Calculated properties

- rhombohedral perovskite LaAlO₃, strontium-on-lanthanum substitution, net spin 1 μB at charge 0 and 0 μB at charge -1: DD-r2SCAN (remark: such values missed their lab check) vertical emission energy if radiative (electron capture at charge 0) 4.45 eV, vertical photoionization energy (hole release from charge 0) 1.80 eV
- Si, substitutional germanium dopant adjacent to nitrogen at an interstitial site, net spin 1 μB at charge 0 and 0 μB at charge -1, in a metastable form at charge 0: DFT-HSE06 (remark: such energies were too low in their lab check) vertical emission energy if radiative (electron capture at charge 0) 0.64 eV, vertical photoionization energy (electron release from charge -1) 0.93 eV, vertical emission energy if radiative (hole capture at charge -1) 0.21 eV, vertical photoionization energy (hole release from charge 0) 0.50 eV
- InP, rhodium-on-indium substitution, net spin 1 μB at charge +1 and 2 μB at charge 0: HISS (remark: the spin is unsure; such values missed their lab check) vertical emission energy if radiative (electron capture at charge +1) 1.00 eV, vertical photoionization energy (electron release from charge 0) 1.45 eV, vertical emission energy if radiative (hole capture at charge 0) 0.28 eV, vertical photoionization energy (hole release from charge +1) 0.72 eV
- monoclinic HfO₂, hydrogen at an interstitial site adjacent to a native oxygen interstitial, net spin 1 μB at charge 0 and 0 μB at charge -1: HISS (remark: one charge is never the lowest (negative U); the host also self-traps holes; such values missed their lab check) vertical emission energy if radiative (hole capture at charge -1) 0.47 eV, vertical photoionization energy (hole release from charge 0) 3.96 eV
- wurtzite GaN (P63mc), Al on Ga's site next to Li on Ga's site, net spin 1 μB at charge -1 and 0 μB at charge -2: DFT-r2SCAN (remark: such energies were too low in their lab check) vertical emission energy if radiative (electron capture at charge -1) 1.08 eV, vertical photoionization energy (hole release from charge -1) 1.28 eV
- BN (F-43m), interstitial B, net spin 1 μB at charge 0 and 0 μB at charge -1: DFT-HSE06 (remark: such energies were too low in their lab check) vertical emission energy if radiative (electron capture at charge 0) 0.82 eV, vertical photoionization energy (electron release from charge -1) 1.83 eV, vertical emission energy if radiative (hole capture at charge -1) 3.96 eV, vertical photoionization energy (hole release from charge 0) 4.97 eV
- alpha-quartz SiO₂ (P3₂21), carbon-on-silicon substitution adjacent to hydrogen at an interstitial site, net spin 0 μB at charge +1 and 1 μB at charge 0, in a metastable form at charge 0: DFT-HSE06 (remark: one charge is never the lowest (negative U); such energies were too low in their lab check) vertical emission energy if radiative (electron capture at charge +1) 0.63 eV, vertical photoionization energy (electron release from charge 0) 5.41 eV, vertical emission energy if radiative (hole capture at charge 0) 2.41 eV, vertical photoionization energy (hole release from charge +1) 7.19 eV
- monoclinic Ga₂O₃, phosphorus-on-oxygen substitution, on the O site with 4 Ga neighbours at a mean 2.01 Å, net spin 1 μB at charge +4 and 0 μB at charge +3: DFT-HSE06 (remark: it has rearranged away from the named sites; one charge is never the lowest (negative U); the same atoms are lower as another defect; an unsure charge correction; the host also self-traps holes; such energies were too low in their lab check) vertical emission energy if radiative (hole capture at charge +3) 0.27 eV, vertical photoionization energy (hole release from charge +4) 3.46 eV